hybrid DFT (HSE06) predicts that Ca on Al's site next to Ca on Al's site in wurtzite AlN [P63mc] (charge 0, spin 1, about C1 symmetry, nucleus: Al with 4 N at 1.85 to 1.90 Å, 3.45 Å from the atom with the most spin) has a quadrupole coupling eQVzz/h of ²⁷Al of 6.37 MHz, a field-gradient asymmetry η of 0.86, a net spin on the atom (in its Voronoi cell) of -0.007 electrons, a net s spin on the atom (in its PAW sphere) of -0.003 electrons, a net p spin on the atom (in its PAW sphere) of -0.006 electrons and a net d spin on the atom (in its PAW sphere) of 0.003 electrons.